First-principles data

ruthenium growth on Ru(0001) by thermal ALD with sequential pulses of Ru(COD)(CO)3, O2 and CH3OH (doses: 10 Pa for 2 s then 100 Pa for 10 s then 100 Pa for 10 s, with 5 s purges, cod: 1,5-cyclooctadiene) was studied in a mean-field microkinetic model on r2SCAN+rVV10//rev-vdW-DF2 (worse than guessing on published processes) (remark: this model missed its lab check; the model has no sink for the precursor's carbon, so any that stays limits growth; self-limited growth), where its net Ru atom uptake per ALD cycle at 400 °C equals 1.2 atoms/nm².

Within r2SCAN meta-GGA, an O atom (neighbours Ga at 1.86 Å (which has 4 O), Zn at 1.89 Å (5 O), Ga at 1.92 Å (3 O), Zn at 2.41 Å (5 O); 2.72 Å from the defect) at an O vacancy (charge +1; the missing O was bonded to 2 Ga and 1 Zn; nearest metals Ga at 1.6 Å, Zn at 2.6 Å, Ga at 2.7 Å, Ga at 2.9 Å and Ga at 3.1 Å) in amorphous mixed oxide of indium, gallium and zinc in the atomic proportions 1:2:1 (remark: a learned potential made the glass; this form is never the stable one in HSE06) is found to have a s-projected atomic spin population (PAW sphere) of 0.008 electrons and a p-projected spin density integrated over the atomic PAW sphere of 0.053 electrons.